reaction between Si(OH)(CH3)2(OSiH3) and H3PO4 in aqueous solution giving Si(OH)(CH3)2(OP(O)(OH)2) and SiH3(OH), undissociated molecules at 1 mol/L in pure water, no explicit solvent; PBE0-D3(BJ)/SMD//B3LYP-D4 (remark: checked against only a few measurements); Gibbs energy of reaction at 25 °C: 3.6 kJ/mol
aq. reaction forming HfCl(NH2)3 plus Hf(NH2)4 from HCl plus Hf(NH2)3(NHHf(NH2)3), undissociated molecules at 1 mol/L in pure water, no explicit solvent; ωB97M-V/C-PCM//B3LYP-D4 (remark: checked against only a few measurements); Gibbs energy of reaction at 25 °C: -106.6 kJ/mol
aqueous reaction with reactants NH2OH and SiH2(SiH3)2 and products SiH(ONH2)(SiH3)2 and H2, undissociated molecules at 1 mol/L in pure water, no explicit solvent; LC-ωPBE-D3(BJ)/SMD//B3LYP-D4 (remark: checked against only a few measurements); Gibbs energy of reaction at 25 °C: -29.1 kJ/mol
aqueous reaction with reactants CH3C(O)OOH and GeHF2(SiH3) and products CH3COOH and GeF2(OH)(SiH3), undissociated molecules at 1 mol/L in pure water, no explicit solvent; r2SCAN-D4/SMD//B3LYP-D4 (remark: checked against only a few measurements); Gibbs energy of reaction at 25 °C: -374.9 kJ/mol
aqueous reaction with reactants NH2OH and Si2H6 and products SiH3(ONH2) and SiH4, undissociated molecules at 1 mol/L in pure water, no explicit solvent; PBE0-D3(BJ)/SMD//B3LYP-D4 (remark: checked against only a few measurements); Gibbs energy of reaction at 25 °C: -52.2 kJ/mol
aqueous reaction with reactants HF and Si(OH)(OSiH3)2(NHSiH3) and products SiH3(OH) and SiF(OH)(OSiH3)(NHSiH3), undissociated molecules at 1 mol/L in pure water, no explicit solvent; DLPNO-CCSD(T)/CBS//B3LYP-D4 plus ωB97M-V/SMD solvation (remark: checked against only a few measurements; the continuum hydrates HF too weakly); Gibbs energy of reaction at 25 °C: -28.7 kJ/mol
the aqueous reaction HF + Si(OH)(SiH3)3 → SiF(SiH3)3 + H2O, undissociated molecules at 1 mol/L in pure water, no explicit solvent; PBE0-D3(BJ)/SMD//B3LYP-D4 (remark: checked against only a few measurements; the continuum hydrates HF too weakly); Gibbs energy of reaction at 25 °C: -28.7 kJ/mol
aqueous-phase reaction of Sc(OH)2(OScF(OH)(H2O))(H2O) with HCl to give ScFCl(OH)(H2O) and Sc(OH)3(H2O), undissociated molecules at 1 mol/L in pure water, no explicit solvent; LC-ωPBE-D3(BJ)/SMD//B3LYP-D4 (remark: checked against only a few measurements); Gibbs energy of reaction at 25 °C: -22.6 kJ/mol